First-principles data

Task: estimate the MACE-MPA-0 (machine-learned potential) result for Ru2GaP in P21.
Answer: Hill shear modulus 75.09 GPa, Hill Young's modulus E_H 195.8 GPa, ν_VRH 0.303, polycrystalline longitudinal elastic wave velocity v_l 5.397 km/s, v_t (polycrystal) 2.866 km/s and Debye temperature from elastic constants 398.0 K

Q: What does MACE-MPA-0 (machine-learned potential) give for Cs6OI4 in #167?
A: The Hill shear modulus is 5.09 GPa, the Hill Young's modulus E_H is 12.95 GPa, the C11 is 16.35 GPa, the C12 is 5.90 GPa, the C13 is 4.77 GPa and the C33 is 21.90 GPa.